Calculated properties

At the r2SCAN meta-GGA level, the (011) twin boundary in monoclinic HfO2 with Y substituted on a Hf site (substituting on the most compressed Hf site, charge -1, one solute atom per 1.13 nm²) (remark: not checked against measurements; no finite-size charge correction; the two grains differ in potential) shows a segregation energy from a substitutional site in bulk HfO2 (negative if bound) of -0.44 eV.
At the r2SCAN on HSE06 geometries level, the (Y_Al + H_i) complex in alpha-alumina in R-3c (charge 0, spin 1/2, about C1 symmetry, nucleus: Al with 6 O at 1.87 to 1.97 Å and 1 H at 1.91 Å, 1.91 Å from the atom with the most spin) (remark: this charge is never the stable one; the isotropic part lacks core polarization) shows an isotropic ²⁷Al hyperfine coupling a of -29.2 MHz and an axial ²⁷Al hyperfine coupling b (A∥ = a + 2b) of 3.00 MHz.
According to RPBE//rev-vdW-DF2, the bond scission of adsorbed CHCHCHCH that gives CHCHCH* and CH* on the Al-terminated (10-11) surface of Ni2Al3 (remark: not checked against measurements) has a reaction energy (each species adsorbed separately) of -1.26 eV.
According to r2SCAN+rVV10, the band of the C-O stretch of CO bonded to Al (mixed with the C-O stretch of CO bonded to Mo; one mode per cell) at the reacting site after the step Mo(CO)6 → Mo(CO)5* + CO* on bare Al(111) (1.1 nm² cell) (remark: such values missed their lab check in r2SCAN+rVV10; the product may have lower forms) has a harmonic wavenumber of 2050 cm-1.
According to transition-state theory on HSE06-D3(BJ)//r2SCAN+rVV10 with a CCSD(T) cluster correction, the reaction O-SnCl3* + H2O → O-SnCl2(OH)* + HCl (co-reactant's ligand exchange; following O-H* + SnCl4 → O-SnCl3* + HCl; the grafted Sn is bonded to one O of the surface) on (101) surface of α-cristobalite SiO2 with 4.9 Q³ silanols per nm² (A_cell = 1.63 nm²) (remark: r2SCAN+rVV10 missed its lab check on barriers; the products lie above the transition state) has a log10 of the rate of crossing the barrier in s⁻¹ (from the gas at 1 Torr, per free site, 200 °C) of 1.4, a log10 of the rate of crossing the barrier in s⁻¹ (from the gas at 1 Torr, per free site, 300 °C) of 1.4, a log10 of the rate of crossing the barrier in s⁻¹ (from the gas at 1 Torr, per free site, 400 °C) of 1.4, a log10 of the rate constant of crossing the barrier in s⁻¹ (from the adsorbed state, 100 °C) of -0.1, a log10 of the rate constant of crossing the barrier in s⁻¹ (from the adsorbed state, 200 °C) of 2.5 and a log10 of the rate constant of crossing the barrier in s⁻¹ (from the adsorbed state, 300 °C) of 4.2.
At the RPBE level, an ordered alloy with Zr substituting for 1 of 16 Cu atoms in copper in Fm-3m (neutral Cu15Zr cell of symmetry Fmmm) shows a mean lattice constant a (of the host's cell) of 3.745 Å.
At the r2SCAN+rVV10 level, an isolated N adatom on single-layer MoSe2 (remark: the adatom is metastable, as it's lower once it enters or rearranges the surface) shows a distance to the nearest Mo atom (at its lowest site) of 2.01 Å, a height above the clean surface's outermost atom (at its lowest site) of -1.66 Å, a Bader charge (at its lowest site) of -1.05 e and a magnitude of its Hirshfeld spin moment (at its lowest site) of 0.54 μB.
At the optB88-vdW//rev-vdW-DF2 level, the H-transfer step from adsorbed N(CH3)2 to the Pt(111) surface, N(CH3)2* → CH3NCH2* + H* (remark: not checked against measurements) shows a reaction energy (each species adsorbed separately) of -0.36 eV.
At the r2SCAN ΔSCF on r2SCAN+rVV10 geometries level, a surface Si atom (bonded to Cl and 2 Si, and to O of the adsorbate; 1.9 Å below the adsorbate-free surface's top heavy atom) beside reacted HCHO (inserted into a surface Si-Si bond) on silicon (100) surface in the 2×1 reconstruction with one chlorine atom bonded to each dimer atom (θ = 0.85 nm⁻²) (remark: other products may be lower) shows a core-level Si 2p3/2 binding energy (from the vacuum level of the adsorbate-free surface, calibrated to one measured line) of 106.44 eV, a core-level Si 2p3/2 binding-energy shift (relative to the substrate's own line) of 1.52 eV, an initial-state part of the Si 2p3/2 shift (relative to the substrate's own line) of 0.94 eV and a final-state (screening) part of the Si 2p3/2 shift (relative to the substrate's own line) of 0.58 eV.
At the LAK on r2SCAN geometries level, an H atom (of a hydroxyl; nearest O at 0.967 and 2.50 Å; its O has Zn at 1.99 Å (which has 4 O), In at 2.27 Å (6 O), In at 2.36 Å (6 O)) at interstitial H (charge +1; as a hydroxyl; nearest metals Zn at 2.4 Å, In at 2.6 Å, In at 2.7 Å, Zn at 2.9 Å and Zn at 3.0 Å) in amorphous In-Ga-Zn oxide (In:Ga:Zn = 1:1:2) (remark: such values missed their lab check, which had only other elements; a learned potential made the glass) shows a quadrupole coupling C_Q of ²H of 0.301 MHz and a field-gradient asymmetry η of 0.01.
According to HSE06 on r2SCAN geometries, an H atom (of a hydroxyl; nearest O at 0.973 and 2.41 Å; its O has In at 2.24 Å (which has 6 O), In at 2.30 Å (6 O), In at 2.32 Å (5 O)) at interstitial H (charge -1; as a hydroxyl; nearest metals In at 2.6 Å, In at 3.0 Å, In at 3.0 Å, In at 3.3 Å and In at 3.3 Å) in a-InZnO (In:Zn = 5:1) (remark: such values missed their lab check, which had only other elements; a learned potential made the glass; the structure isn't a minimum in HSE06; it may ionize in a larger cell; metals trap two of the electrons, and in HSE06 such forms are almost never as stable as charge +1; includes a lasting rearrangement of the glass) has a quadrupole coupling C_Q of ²H of 0.280 MHz and a field-gradient asymmetry η of 0.01.
According to r2SCAN + Landauer transport, Mg at the Σ9 (221)[1-10] symmetric tilt grain boundary in fcc Ir (substituting for Ir, 1.13 solute atoms per nm²) (remark: this method missed its lab check on pure metals' clean boundaries; may not be converged) has a specific resistance added to the clean boundary's of 0.082 fΩ m², a specific resistance of 0.716 fΩ m², a mean electron reflection probability of 58.3 % and a Landauer conductance per area of 0.8147 ×10¹⁵ S/m².
At the HISS level, a Ge dangling bond (backed by three Ge) with N in place of the Ge near the interface of GeO2 on Ge(001) (0.8 Å into the Ge from interface 1) (remark: one site in one model; shallow levels aren't counted) shows a stable charge across the gap of Ge of 0.00 e.
According to HSE06 hybrid DFT, Si on N's site in Al7BN8 in Cm (an ordered alloy, on the 2a site with 1 B + 3 Al neighbours at a mean 1.83 Å) (remark: not checked against measurements) has an emission width at 300 K (hole capture at charge -1) of 0.59 eV.
At the r2SCAN on r2SCAN+rVV10 geometries level, an O atom (bonded to C and Si, and to Ta of the surface) of intact adsorbed SiMe3(OMe) on bare cubic TaN(100), distorted (coverage 0.65 per nm²) (remark: the thin slab distorts; the surface is metastable, as it has a lower form; at best metastable, as a reacted form is lower; the hole is probably overscreened in this small cell) shows a Bader charge of O (with the core hole, counting its charge) of -0.83 e and an adsorbate's gain of Bader electrons with the core hole (which overstates the charge transfer) of 0.47.
According to DD-RSH-CAM, the K_Ga defect in indium gallium zinc oxide in R3m (remark: the host's gap may be too wide) has a transition level above valence band (0/-1) of 1.90 eV and a transition level below conduction band (0/-1) of 2.58 eV.